Calculated properties

| crystal | symmetry | theory | result |
|---|---|---|---|
| MnSr₂GeSe₅ | Cmc2₁ | HSE06 | theoretical band gap 0.00 eV |
| potassium sodium tin arsenide K₂NaSnAs₂ | Ibam | r2SCAN+rVV10 | permittivity at 633 nm (ε1) 6.5; permittivity at 633 nm (ε2) 10 |
| Ca-Zn-Al compound CaZn₁₁Al | C2/m | r2SCAN | electrons per atom (filled shells, Zn 3d) 10; band centre from the Fermi level (filled shells, Zn 3d) -7.82 eV; electrons per atom (filled shells, Al 3p) 3.6; band centre from the Fermi level (filled shells, Al 3p) -4.00 eV |
| silver phosphate | Pmn2₁ | r2SCAN | hole mass (along b) 1.7 m_e; hole mass (along a) 6.9 m_e; hole mass (along c) 18 m_e |
| rubidium sodium gold arsenide Rb₃NaAu₂As₂ | Pm | r2SCAN+rVV10 | electrons per atom (filled shells, As 4p) 4.4; band centre from the valence band top (filled shells, As 4p) -1.58 eV |
| Na-Cd-In compound NaCdIn₂ | Cmcm | r2SCAN | absorption of a small sphere in water (400 to 700 nm) 11 μm²/μm³; absorption of a small sphere in water (700 to 1350 nm) 4.2 μm²/μm³ |
| LiCdInO3 | P21/m | r2SCAN | nearest neighbours (In–O) 2.11 Å; nearest neighbours (Li–O) 2.11 Å; nearest neighbours (Cd–O) 2.21 Å |
| sodium strontium antimonide Na₄SrSb₂ | R3̄m | r2SCAN+rVV10 | electron density of states mass 0.14 m_e; effective density of conduction states at 300 K 1.2e+18 per cm³; distance to the next conduction band 1.18 eV; hole mass 0.59 m_e; hole density of states mass 1.9 m_e; effective density of valence states at 300 K 6.6e+19 per cm³ |